Compound  Space group  Case  Theory  Result  measured
HfTi2Se6  C2/m  -  HSE06 hybrid DFT  theoretical smallest direct gap 0.755 eV  -
Rn  P6_3/mmc  -  DFT-LDA  theoretical smallest direct gap 4.372 eV  -
SeO2  Pmc21  -  r2SCAN+D4  theoretical smallest direct gap 4.485 eV  -
Ca2AgBiS4  P2/m  -  HSE06 hybrid DFT  theoretical smallest direct gap 2.111 eV  -
Pb5MgSe3Te3  P3m1  biaxial ε∥ = -3%, (11-20) plane  HSE06 hybrid DFT  theoretical smallest direct gap 0.899 eV; energy relative to the unstrained cell 14.17 meV/atom; mean in-plane stress, positive in tension -2.727 GPa  -
C16H15  P-1  pressure: 0.5 GPa  optB88-vdW  theoretical smallest direct gap 1.155 eV  -
TiAsO4F  C2/m  at the lattice parameters of HfAsO4F  HSE06 hybrid DFT  theoretical smallest direct gap 4.565 eV  -
InAlPAs  Cm  -  WC  theoretical smallest direct gap 0.996 eV  -
ilmenite-type ZnTiO3  R-3  +3% equibiaxial strain in (0001), other strain components zero  r2SCAN meta-GGA  theoretical smallest direct gap 3.428 eV  unstrained ZnTiO3 (R-3): band gap = 3.1 eV
C5H4N2O3Se2  P-1  on the lattice of C5H4N2O3S2  HSE06+D3(BJ)  theoretical smallest direct gap 3.227 eV  -
Lu2Cu2SrPbS6  Amm2  -  MS-PBEl  theoretical smallest direct gap 1.882 eV  -
Na2La2SbCl5  I4/mmm  -  revPBE0  theoretical smallest direct gap 1.182 eV  -